Computed values

Crystal  Space group  Theory  Bulk modulus B [GPa]
TaNbMoP3  Cm  PET-MAD-S 1.6 (machine-learned potential)  175
Y3Ru2Cd  P4/mmm  DFT-PBEsol  88
MgCd3STe3  Pm  DFT-PBEsol  43
Ag2Au2TeSe  Cmm2  MACE-MPA-0+D3(BJ) (machine-learned potential)  35
ZnCd3SSeTe2  Cm  revPBE0  46
BaLuIn2  P4/mmm  DFT-PBEsol  43
HfV2Al2In2  Imm2  PET-OMat-S (machine-learned potential)  111
La2ScAlO6  R-3  PET-OMat-S (machine-learned potential)  166
MgCdHg2S4  Cm  MACE-MPA-0 (machine-learned potential)  51
IrCu  P4/nmm  DFT-r2SCAN  237
Rb3LuBrCl5  P1  DFT-PBEsol  14
NiAg4Sn  C2/m  DFT-PBEsol  117